## pristine Si(001)(2×1), band of the Ge-H stretch of GeH bonded to Ge and two Si (one mode per cell) at the reacting site after the step SiHCl3(g) → SiCl3* + H* (at the two atoms of one dimer (bare Ge and bare Ge)), 2.4 nm² cell
DFT-PBEsol results
remark: not checked against measurements; the product may have lower forms
integrated IR absorption intensity per cell, polarised along the surface normal: 12 km/mol

## (101)-oriented alpha-cristobalite SiO2 with 4.9 Q3 Si-OH surface sites per nm², band of the torsion of OH bonded to B (one mode per cell) at the reacting site before the step B-O-H* + HfCl4 → B-O-HfCl3* + HCl (earlier: BCl3 binds at O-H and loses Cl as HCl, then H2O replaces the grafted group's Cl with OH, releasing HCl (twice)), 1.6 nm² cell
DFT-PBEsol results
remark: not checked against measurements
integrated IR absorption intensity per cell, polarised along the surface normal: 37 km/mol

## β-Si3N4(0001) surface terminated with 6.0 NH2 and 6.0 NH per nm², band of the twist of CH2 bonded to two C (the higher in wavenumber of 2 such; one mode per cell) at the reacting site after the step Ru(chd)(CO)3 → Ru(chd)(CO)2* + CO (chd = 1,3-cyclohexadiene), 1.5 nm² cell
DFT-PBEsol results
remark: not checked against measurements; the product may have lower forms
integrated IR absorption intensity per cell, polarised along the surface normal: 0.0 km/mol

## pristine Ru(0001), band of the antisymmetric Si-C stretch of CH3 bonded to Ru and Si (one mode per cell) at the reacting site before the step SiMe3* → SiMe2* + Me* (earlier: SiMe3(NMe2) dissociates at its bond to NMe2), 1.0 nm² cell
r²SCAN+rVV10 results
remark: not checked against measurements
integrated IR absorption intensity per cell, polarised along the surface normal: 0.0 km/mol